First-principles data

Task: estimate the r²SCAN result for Ga3Ti2B in Imm2, no. 44.
Answer: avg. distance from Ga to its 3 NNs 2.235 Å

Q: What does r²SCAN give for MgAl in Cmcm (remark: doubtful)?
A: The Fermi-surface average of vF is 10.14 10⁵ m/s.

Q: What does TASK give for HgZn5Se6 in P3m1?
A: The electron effective mass m* is 0.16 m_e.

Task: estimate the GAM result for Zn2PbTe3 in Imm2, no. 44.
Answer: ε(0) 14.4

Q: What does HSE give for InGa5NPSb4 in Pmm2?
A: The DOS near EF (about ±0.4 eV) is 0.030 states/eV per atom.

Q: What does DFT-LDA give for Ca2RbCsAs2 in P4mm, no. 99?
A: The hole effective mass mh* harmonically averaged over directions is 0.711 m_e.

Q: What does r²SCAN give for CaCd3ZnTe5 in R3m?
A: The hole effective mass mh* harmonically averaged over directions is 0.401 m_e.

Q: What does LDA+U give for LaNiO2 in P4/mmm (-2.4% biaxial strain in the (001) plane) (remark: doubtful)?
A: The lowest zone-center optical phonon frequency (negative if imaginary) is 67.75 1/cm.